Task: estimate the r²SCAN result for a Zn atom (bonded to 4 O; 3.29 Å from the defect) at an O vacancy holding two H (charge 0; as two H on metals; the missing O was bonded to 2 In, 1 Ga and 1 Zn; nearest metals Zn at 2.0 Å, Ga at 2.4 Å, In at 2.5 Å, In at 2.5 Å and Ga at 3.3 Å) in amorphous InGaZnO4 of low density (4.75 g/cm³) (remark: not checked against measurements; a learned potential made the glass; with the core hole its sign may differ).
Answer: initial-state ΔBE(Zn 1s) vs. the Zn mean in the defect-free film -0.22 eV and initial-state Zn 1s core-level binding energy shift relative to the same atom in the defect-free structure 0.00 eV